Calculations on trigonal ordered In0.375Ga0.625N (space group P3m1) with PET-OMat-S (machine-learned potential) yield an elastic constant C44 of 65.62 GPa, a Poisson's ratio (Hill average) of 0.268 and a Vickers hardness (empirical estimate) of 11.85 GPa.
With PBE+rVV10L, we obtain for a (001) slab of reidite (zirconium silicate) (film thickness 10.6 Å) (remark: doubtful: it includes the strain energy of another functional's geometry) a surface energy of 1.15 J/m2.